Calculated properties

- single Cl-for-O substitution in a low-density model of amorphous InGaZnO4 at 5.53 g/cm³, charge -1, as a chloride ion, with two electrons trapped near it, with Cl bonded to Zn at 2.41 Å, Zn at 2.62 Å, In at 2.74 Å: r²SCAN (remark: a learned potential made the glass; in a larger cell the conduction band may take its electrons) highest harmonic wavenumber of the defect's atoms, with the host held 227 cm-1, Bader charge of that Cl -0.69 e